{"compound": "hydroxylated cubic bixbyite Y2O3(111) (3.1 bridging OH/nm²)", "system": "Al atom (in C2H6Al; bonded to 2 C, and to 2 O of the surface) of the adsorbed product of the step O-H* + AlMe3 → O-AlMe2* + CH4, coverage 0.52 per nm²", "method": "HSE06 ΔSCF on r2SCAN+rVV10 geometries", "remark": "its lab check passed, but had no case like this; its calibration, in a metal, may not carry over; the product may have lower forms", "Al 2p3/2 binding energy (referenced to the vacuum level of the adsorbate-free surface, calibrated to one measured line) [eV]": 76.52}
{"compound": "Al(111) (clean surface)", "system": "surface Al atom (bonded to H and 7 Al; 0.2 Å above the adsorbate-free surface's top heavy atom) beside the adsorbed product of the step H2O → OH* + H* (H2O dissociates at a bond to H), coverage 0.91 per nm²", "method": "RPBE ΔSCF on r2SCAN+rVV10 geometries", "remark": "its lab check passed, but had no case like this; the product may have lower forms", "E_B(Al 2p3/2) (E_F = 0, calibrated to one experimental line) [eV]": 72.62, "Al 2p3/2 chemical shift referenced to the substrate's own Al 2p3/2 line [eV]": -0.02}
{"compound": "a-Al2O3 (7.2 F/nm²)", "system": "surface Al atom (bonded to F and 3 O; 1.6 Å below the adsorbate-free surface's top heavy atom) beside intact adsorbed H2O2, coverage 0.90 per nm²", "method": "PBEsol ΔSCF on r2SCAN+rVV10 geometries", "remark": "its lab check passed, but had no case like this; one small patch, and a learned potential made the glass; the surface is metastable, as it has a lower form; its calibration, in a metal, may not carry over; a bond of the surface opens", "Al 2p3/2 binding energy (referenced to the vacuum level of the adsorbate-free surface, calibrated to one measured line) [eV]": 80.82}
{"compound": "AlN(10-10) (clean surface)", "system": "surface Al atom (bonded to 3 N, and to O of the adsorbate; level with the adsorbate-free surface's top heavy atom) beside intact adsorbed N2O, coverage 1.08 per nm²", "method": "r2SCAN ΔSCF on r2SCAN+rVV10 geometries", "remark": "its lab check passed, but had no case like this; its calibration, in a metal, may not carry over", "Al 2p3/2 binding energy (referenced to the vacuum level of the adsorbate-free surface, calibrated to one measured line) [eV]": 78.25}
{"compound": "amorphous HfO2 with 6.7 OH per nm²", "system": "Al atom (bonded to C and 2 Cl, and to 2 O of the surface) of intact adsorbed AlMeCl2, coverage 0.84 per nm²", "method": "HSE06 ΔSCF on r2SCAN+rVV10 geometries", "remark": "its lab check passed, but had no case like this; one small patch, and a learned potential made the glass; partly dissociated, with a bond stretched by over 18%; its calibration, in a metal, may not carry over", "Al 2p3/2 binding energy (referenced to the vacuum level of the adsorbate-free surface, calibrated to one measured line) [eV]": 78.55}
{"compound": "W(110) (clean surface)", "system": "Al atom (bonded to 3 Cl, and to 3 W of the surface) of intact adsorbed AlCl3, coverage 0.88 per nm²", "method": "RPBE ΔSCF on r2SCAN+rVV10 geometries", "remark": "its lab check passed, but had no case like this; its calibration, in a metal, may not carry over; at best metastable, as a reacted form is lower", "E_B(Al 2p3/2) (E_F = 0, calibrated to one experimental line) [eV]": 73.77}
{"compound": "Ir(111), with a quarter layer of O in fcc hollows (2×2)", "system": "Al atom (bonded to 3 N, and to O of the surface) of intact adsorbed Al(NMe2)3, coverage 0.98 per nm²", "method": "PBEsol ΔSCF on r2SCAN+rVV10 geometries", "remark": "its lab check passed, but had no case like this; its calibration, in a metal, may not carry over", "E_B(Al 2p3/2) (E_F = 0, calibrated to one experimental line) [eV]": 73.12}
{"compound": "OH-terminated m-ZrO2(-111) (4.5 bridging OH nm⁻²)", "system": "Al atom (bonded to 3 C, and to O of the surface) of intact adsorbed AlEt3, coverage 0.75 per nm²", "method": "r2SCAN ΔSCF on r2SCAN+rVV10 geometries", "remark": "its lab check passed, but had no case like this; its calibration, in a metal, may not carry over; a bond of the surface opens", "Al 2p3/2 binding energy (referenced to the vacuum level of the adsorbate-free surface, calibrated to one measured line) [eV]": 76.66}
{"compound": "dried amorphous SiO2, with strained, exposed Si and 1.4 free OH per nm²", "system": "Al atom (bonded to 3 C, and to O of the surface) of intact adsorbed AlEt3, coverage 0.69 per nm²", "method": "PBEsol ΔSCF on r2SCAN+rVV10 geometries", "remark": "its lab check passed, but had no case like this; one small patch, and a learned potential made the glass; the surface is metastable, as it has a lower form; its calibration, in a metal, may not carry over; at best metastable, as a reacted form is lower", "Al 2p3/2 binding energy (referenced to the vacuum level of the adsorbate-free surface, calibrated to one measured line) [eV]": 77.55}
{"compound": "chlorine-passivated Si(100)-2×1 surface with a single Cl on every dimer atom", "system": "Al atom (in AlCl2; bonded to 2 Cl, and to Cl of the surface) of reacted AlMeCl2 (split into AlCl3 (with Cl from the slab, with no bond to the surface) and CH3 (on Si)), coverage 0.85 per nm²", "method": "r2SCAN ΔSCF on r2SCAN+rVV10 geometries", "remark": "its lab check passed, but had no case like this; its calibration, in a metal, may not carry over; other products may be lower", "Al 2p3/2 binding energy (referenced to the vacuum level of the adsorbate-free surface, calibrated to one measured line) [eV]": 81.09}
{"compound": "hydroxylated (0001) slab of hexagonal La2O3 (OH coverage: 10.0 nm⁻²)", "system": "Al atom (in C2H5Al; bonded to C, and to 3 O of the surface) of the adsorbed product of the step O-H* + O-AlEt2* → (O)2AlEt* + C2H6 (earlier: AlEt3 monomer binds at O-H and loses Et as C2H6), coverage 0.83 per nm²", "method": "HSE06 ΔSCF on r2SCAN+rVV10 geometries", "remark": "its lab check passed, but had no case like this; one of several forms of this termination; the surface is metastable, as it has a lower form; its calibration, in a metal, may not carry over; the product may have lower forms; a little less sure, as it converged slowly", "Al 2p3/2 binding energy (referenced to the vacuum level of the adsorbate-free surface, calibrated to one measured line) [eV]": 76.05}
{"compound": "(0001) surface of β-Si3N4 with 6.0 F/nm² and 6.0 NH/nm²", "system": "Al atom (bonded to 3 C, and to F of the surface) of intact adsorbed AlEt3, coverage 0.67 per nm²", "method": "r2SCAN ΔSCF on r2SCAN+rVV10 geometries", "remark": "its lab check passed, but had no case like this; its calibration, in a metal, may not carry over; at best metastable, as a reacted form is lower", "Al 2p3/2 binding energy (referenced to the vacuum level of the adsorbate-free surface, calibrated to one measured line) [eV]": 77.67}